[r2SCAN meta-GGA] Pd5Se (Cmmm, #65): Re(ε) at 633 nm = -11, ε2 at 633 nm = 22
[r2SCAN meta-GGA] Sn2RhZr6 (P-62m, #189): unscreened intraband plasma energy = 3.75 eV, minimum unscreened plasma energy over polarizations = 2.31 eV, lowest-energy plasmon = 16.58 eV, plasmonic quality factor −ε1/ε2 at 633 nm = 0.04, solar absorptance αs (opaque) = 44 %, visible light transmittance of a 10 nm film = 27 %
[r2SCAN meta-GGA] Li3B7O12 (P-1, #2): average net Bader charge per Li atom = 0.91 e, average net Bader charge per B atom = 2.43 e, average net Bader charge per O atom = -1.65 e
[r2SCAN meta-GGA] Cu8Ir (I4/mmm, #139): stiffness matrix element C11 = 295 GPa, stiffness matrix element C12 = 92.9 GPa, stiffness matrix element C13 = 160 GPa, stiffness matrix element C33 = 218 GPa, stiffness matrix element C44 = 94.0 GPa, stiffness matrix element C66 = 22.7 GPa
[r2SCAN meta-GGA] Ta6CrRh (I4/mmm): volume-normalized absorption cross section of a small nanosphere in water (400–700 nm) = 13 μm²/μm³, volume-normalized absorption cross section of a small nanosphere in water (700–1350 nm) = 3.7 μm²/μm³
[r2SCAN meta-GGA] PtNi3Ca2Sb4 (P-4m2, #115): unscreened intraband plasma energy = 4.13 eV, minimum unscreened plasma energy over polarizations = 3.45 eV, lowest-energy plasmon = 14.81 eV, plasmonic quality factor −ε1/ε2 at 633 nm = 0.30, solar absorptance αs (opaque) = 43 %, visible light transmittance of a 10 nm film = 43 %
[r2SCAN meta-GGA] YBS3O12 (C2/c): distance to the convex hull = 0.0 meV/atom, E_coh = 5.13 eV per atom, density = 3.04 g/cm³
[r2SCAN meta-GGA] Au2AgTa (P4/mmm, #123): nearest-neighbour Ta–Au distance = 2.86 angstrom, smallest silver–silver separation d_min = 2.93 angstrom